DFT results

Compound; Symmetry; Case; Theory; Remark; Result
aqueous cleavage of the Si-O bond of SiF2-O in the ring SiF2O(SiH2O) (a cluster model of strained SiO2) by acid hydrolysis with H3O⁺; -; 3 added explicit waters, c(etchant) = 1 mol/L, along the associative path; ωB97M-V/C-PCM//B3LYP-D4; "this method missed its lab check; probably too high, as the hydronium must stay beside the bond"; "Gibbs energy of the reactant complex relative to the separated reactants (25 °C) 35.2 kJ/mol; Gibbs energy of the intermediate relative to the separated reactants (adduct, 25 °C) 13.3 kJ/mol; Gibbs energy of the product complex relative to the separated reactants (25 °C) -70.9 kJ/mol"
SiCl2N(CH3)2 adsorbed on Si-terminated IrSi(011) (axes b < a < c); -; -; optB88-vdW//rev-vdW-DF2; the same calculation in rev-vdW-DF2 missed its lab check; formation energy (against CH4(g), NH3(g), SiH4(g), HCl(g) and H2(g)) -2.76 eV
cation–anion co-doped tetragonal Hf₀.₅Zr₀.₅O₂ (P42/nmc) with Sc on 6.25% of cation sites and F on 3.12% of anion sites; -; zero stress, one Hf₁₅Zr₁₅Sc₂O₆₂F₂ special quasirandom structure (SQS); r2SCAN+rVV10; -; density 8.038 g/cm³
gaseous AlFCl; -; name: chlorofluoroaluminium; ωB97X-D3(BJ); -; zero-point energy 0.096 eV
interstitial N at the (101) twin boundary in MnP-type NiSi; -; 0.99 solute atoms per nm²; PBEsol; "not checked against measurements; a lower structure may exist"; segregation energy from the same sort of site in bulk NiSi (negative if bound) (most stable site) -1.12 eV
gaseous NiOCl; -; name: chlorooxonickel; binary-encounter-Bethe (BEB) theory on Hartree-Fock orbitals with an ωB97M-V threshold; "not checked against measurements; its ionization threshold is unsure; Hartree-Fock's electronic state may differ from DFT's"; "total electron-impact ionization cross section at 100 eV 7.06 Å²; total electron-impact ionization cross section at 200 eV 6.02 Å²; total electron-impact ionization cross section at 500 eV 3.86 Å²; total electron-impact ionization cross section at 1000 eV 2.45 Å²"
vacancy-compensated Gd-doped HfO₂ (monoclinic, P21/c) with 6.25% Gd on cation sites and 1.56% vacancies on O sites; -; in-plane lattice fixed to the polar phase's (001) plane at +3% biaxial strain, most stable orientation of this phase, one Hf₃₀Gd₂O₆₃ special quasirandom structure; r2SCAN+rVV10; not checked against measurements; "mean static permittivity (at fixed strain) 17.6; static permittivity normal to the film (at fixed strain, with its long axis in the film's plane and its twofold axis in the film's plane) 19.2; mean optical permittivity 4.50; lowest principal static permittivity (at fixed strain) 15.2; middle principal static permittivity (at fixed strain) 18.2; highest principal static permittivity (at fixed strain) 19.3"
the reaction BHCl* → BCl* + H* on Ru(0001); -; -; rev-vdW-DF2; -; "B-H distance in the transition state (breaking bond) 1.81 Å; magnitude of the transition state's imaginary frequency (rigid slab) 309 cm-1; net Bader charge on the adsorbate in the transition state -0.15 e"
low quartz (SiO₂); -; interstitial B atom (Bᵢ), ground-state configuration in each charge state; DD-r2SCAN; "a doubtful state; not checked against measurements"; "relaxation volume (charge +3, Fermi level at the valence band top) -9.4 Å³; relaxation volume (charge +3, Fermi level at the conduction band bottom) 52.6 Å³; slope of the formation energy with tensile biaxial strain in the (001) plane (charge +3, Fermi level at the valence band top) 46 meV/%; slope of the formation energy with tensile strain under uniaxial stress along [100] (charge +3, Fermi level at the valence band top, minimum over orientations) 16 meV/%; slope of the formation energy with tensile strain under uniaxial stress along [100] (charge +3, Fermi level at the valence band top, maximum over orientations) 22 meV/%"
H at an interstitial site in amorphous In-Ga-Zn oxide (In:Ga:Zn = 2:2:1 at. ratio); -; 168-atom model no. 3; r2SCAN + transition-state theory; "a learned potential made the glass; the activation energy is too high, to judge by measurements"; "log10 of the defect's diffusivity in cm²/s (charge +1, at 100 °C) -18.1; log10 of the defect's diffusivity in cm²/s (charge +1, at 200 °C) -14.6; log10 of the defect's diffusivity in cm²/s (charge +1, at 300 °C) -12.4; log10 of the defect's diffusivity in cm²/s (charge +1, at 400 °C) -10.8"
Ta(110) (clean surface); -; ordered monolayer of the thiol C2H6S (R-SH → RS* + ½ H2, R = ethyl), surface density 5.21 molecules per nm², 2 in each cell; rev-vdW-DF2; "this kind of calculation missed its lab check; such changes were mostly too negative"; change in work function on coating -2.47 eV
underdense amorphous InGaZnO₄ of density 5.53 g/cm³; -; "O atom (neighbours Ga at 1.82 Å (which has 4 O), In at 2.07 Å (4 O), In at 2.20 Å (5 O); 2.48 Å from the defect) at interstitial H (charge -1; as H on metal; nearest metals In at 2.0 Å, In at 2.0 Å, Zn at 2.4 Å, Zn at 2.9 Å and In at 3.1 Å)"; HSE06 ΔSCF on r2SCAN geometries; "not checked against measurements; a learned potential made the glass; usually not the lowest form at this charge; without the cell's charged background, about 0.2 eV higher per unit of positive charge"; core-level O 1s binding-energy shift (relative to its element's mean in the defect-free film) -0.41 eV
gallium zinc oxide (amorphous, 1 Ga per 5 Zn); -; "Zn atom (bonded to 4 O; 3.75 Å from the defect) at an O vacancy (charge 0; the missing O was bonded to 4 Zn; nearest metals Zn at 1.6 Å, Zn at 1.7 Å, Zn at 1.7 Å, Zn at 1.9 Å and Zn at 3.7 Å)"; r2SCAN; "such values missed their lab check; a learned potential made the glass"; "quadrupole coupling C_Q of ⁶⁷Zn -15.2 MHz; field-gradient asymmetry η 0.73"
H/GaN(0001) (adsorbed H outside the reacting site, 1 Mg atom in the nearest like top-layer site not bonded to it); -; reaction CH3* + H* → CH4(g) (recombinative desorption) at two neighbouring top atoms (Ga-CH3 and Ga-H), 3/4 ML H, 1.05 nm² supercell; r2SCAN+rVV10; "not checked against measurements; other bonds change too; the surface rearranged as it relaxed"; "reaction energy (to the separated products) -0.06 eV; reaction energy (to the adsorbed products, before desorption) -0.38 eV"
N substituting for one Al atom in the top layer of Al/Rh-terminated RhAl(110); -; relaxed N position: off-site; RPBE on rescaled rev-vdW-DF2 geometries; "the same calculation in rev-vdW-DF2 missed its lab check on pure metals; metastable, as the impurity lies lower away from the site"; "substitution energy (N taken from gaseous NH3 minus 3/2 H2, Al returned to solid Al) 4.67 eV; segregation energy (from the like site 4.3 Å deep, negative if this site is favored) -1.36 eV"
Si(111), with one H on each top Si atom; -; "etch step (*Si)2SiF2 + HF(g) + HF(g) → (*Si)SiF3 + *SiH + HF(g) (HF breaking the Si-Si back bond, with a second HF as the proton's relay; once the site has reacted with 1 HF), 1.15 nm² cell"; transition-state theory on rev-vdW-DF2//r2SCAN+rVV10; r2SCAN+rVV10 missed its lab check on barriers; "log10 of the rate constant of crossing the barrier in s⁻¹ (from the adsorbed state, 25 °C) -9.5; log10 of the rate constant of crossing the barrier in s⁻¹ (from the adsorbed state, 250 °C) -0.2; log10 of the rate constant of crossing the barrier in s⁻¹ (from the adsorbed state, 600 °C) 4.8"
*SiCl₂N(C(CH₃)(NCH₃))(CH₃) → *Me-amd + *SiCl₂ on RuSi(110) (CsCl type, Ru/Si-term.); -; Me-amd: N,N'-dimethylacetamidinate; harmonic transition-state theory on optB88-vdW//rev-vdW-DF2; the same calculation in rev-vdW-DF2 missed its lab check on barriers; "log10 of the forward rate constant in s⁻¹ (200 °C) 8.2; log10 of the forward rate constant in s⁻¹ (300 °C) 9.0; log10 of the forward rate constant in s⁻¹ (400 °C) 9.5"
hexagonal SiC (4H, P6₃mc) containing 7.6×10²⁰ B atoms/cm³ in place of 1.56% of the C atoms; -; ordered array of neutral impurities on quasi-cubic (k) sites, 4 nearest-neighbor Si, pure host's r2SCAN lattice, local symmetry 3m, spin-orbit coupling neglected; LAK on r2SCAN geometries; "not checked against measurements; another form is close in energy, and other methods may prefer it; its carriers are neither clearly free nor bound"; "magnetic moment per dopant 0.41 μB; magnetic moment on B 0.06 μB; magnetic moment on B's neighbors 0.04 μB"
gaseous W(N2)⁻; -; quartet, anion of: (dinitrogen)tungsten; PBE0-D3(BJ)//ωB97X-D3(BJ); a ground state's spin is unsure; electronic energy of the sextet relative to the quartet 0.18 eV
BAs; F-43m; coherent twin boundary on (111), a rotation twin, under 3% tensile strain along the plane's normal, counting the work against that constant stress; HSE06 on r2SCAN geometries; -; step in an electron's potential energy across the fault (going towards the cation face) -0.020 eV
gaseous MoBr; -; name: molybdenum monobromide; PBE0-D3(BJ)//ωB97X-D3(BJ); not checked against measurements; "vertical electron affinity 1.10 eV; adiabatic electron affinity 1.26 eV; anion vertical detachment energy 1.43 eV"
an interstitial O2 molecule in amorphous In-Ga-Zn oxide (In:Ga:Zn = 1:3:2); -; Fermi level at the conduction band minimum, against O2 gas; HSE06 (relaxed in HSE06); "a learned potential made the glass; not checked against measurements, and a related check on crystals missed; without dispersion"; "standard deviation over sites beside voids of the formation energy (charge 0) 0.29 eV; standard deviation over sites beside voids of the formation energy (charge -1) 0.24 eV; standard deviation over sites beside voids of the formation energy (charge -2) 0.37 eV"
Si₃₂P₄O₇₄ model of phosphosilicate glass with one phosphorus atom per eight silicon atoms; -; one triplet O2 molecule, at the bottleneck of one cell, ring of 9 Si, 1 P and 10 O atoms, centered 1.44 Å from the nearest atom of the unperturbed glass, shortest contact O–O 2.55 Å; r2SCAN on r2SCAN+rVV10 geometries; "not checked against measurements; the glass is a bond-switching model; the search can miss sites where the gas takes an electron or reacts"; "barrier to permeation (highest point of the easiest path through the glass, relative to the free gas) 0.98 eV; barrier to diffusion (highest point of the easiest path through the glass, relative to the lowest site) 1.12 eV"
CuAu-I Ga₀.₅Al₀.₅As; -; interstitial Ru atom (Ruᵢ), ordered phase of the alloy; DD-RSH-CAM; "a lower state may be missing; less sure for a partly filled d or f shell; this method missed its lab check"; "transition level above valence band (+2/+1) 0.33 eV; transition level below conduction band (+2/+1) 1.70 eV; transition level above valence band (+1/0) 0.71 eV; transition level below conduction band (+1/0) 1.33 eV"